First-principles data

With r2SCAN+rVV10, we obtain for triclinic Cl<sub>4</sub>I<sub>4</sub>PbSn<sub>3</sub> (space group P1) a mean Sn–neighbor distance (7 nearest neighbors) of 3.179 Å.